DFT results

* NiAu2Zn in P4mm, (1 1 0) surface plane, 6.0 Å thick layer: r²SCAN surface energy γ 1.24 J m-2
* V12Al3Sn in Fm-3: GGA-PBEsol (remark: doubtful: the cell and its end members may not have kept one structure) E_mix (ref. V3Sn and V3Al, both Pm-3n) -3.154 meV per atom
* AuCoF6 in P-1: HSE12 highest spin moment of any atom 3.298 μB
* LaZrGe in I4/mmm, Ga replacing Ge, 1 in every 10 substituted: r²SCAN electronic density of states near the Fermi level (within about 0.4 eV) 1.196 states/eV per atom
* WMo2Al in P42/mmc: AM05 computed band gap Eg 0.00 eV
* KCrS2 in P-3m1, (10-10) surface plane, 9.3 Å thick layer: HSE12 computed band gap Eg 2.12 eV
* SnSTe in Pmc21: r2SCAN+D3(BJ) (remark: doubtful: two programs disagree under rev-vdW-DF2) unit cell dimension c 12.82 Å
* AgHg2InS4 in Cm: HSE06 electron band mass 0.10 m0
* ScPt7 in Fm-3m, Au replacing Pt (next to 10 Pt and 2 Sc), 1 in every 28 substituted: GGA-PBEsol electronic density of states near the Fermi level (within about 0.4 eV) 0.923 states/eV per atom
* Mg10LaPd2 in P-1, neutral H at an interstitial site, cell size N_atoms = 26: HSEsol electronic density of states near the Fermi level (within about 0.4 eV) 0.404 states/eV per atom
* Mg3In2Ga in Cmmm: HSE06 computed band gap Eg 0.00 eV
* NaAg2AlF6 in R-3, neutral H interstitial, 30-atom cell, from the pure elements: r2SCAN+D3(BJ) energy of formation 1.72 eV
* V2Al3 in P4132, (0 0 1) surface plane, 11.6 Å thick layer: LDA vacuum work function 4.37 eV
* Ca3N2 in C2/m: HSE06 computed band gap Eg 2.42 eV; vs measured: Ca3N2 (α, anti-bixbyite, Ia-3): band gap 1.55 eV
* RuGaF6 in R-3, neutral Li at an interstitial site, cell size N_atoms = 32: GGA-PBEsol net spin magnetisation per cell 3 μB, highest spin moment of any atom 0.600 μB
* K3Ag5F8 in Amm2: GGA-PBEsol atomic volume 15.6 Å3/atom
* ZrTiTaGe2 in Cmmm: MS2 (remark: doubtful: it includes the strain energy of another functional's geometry) E_f -0.73 eV per atom
* Sr2O5I in C2: MS0 electronic density of states near the Fermi level (within about 0.2 eV) 0.436 states/eV per atom
* CdGaNO in Pca21: SevenNet-l3i5 (machine-learned potential) (remark: without LO-TO splitting) ω_max(Γ) 630 1/cm
* TiHf2TaSe8 in P2/m, Sb replacing Se (site 2 of 4), 1 in every 16 substituted: rVV10 substitution energy 1.53 eV
* Ti6ZnBi in Pm-3: r2SCAN+SOC electronic density of states near the Fermi level (within about 0.4 eV) 1.310 states/eV per atom
* Au2Ag12In5 in C2/m: r²SCAN E_f -0.02 eV per atom
* A15 Mo3Pt in Pm-3n, Ti replacing Mo, 1 in every 24 substituted: r²SCAN (remark: doubtful) substitution energy -1.21 eV
* MgHg4STe4 in Imm2: HSE06 computed band gap Eg 0.30 eV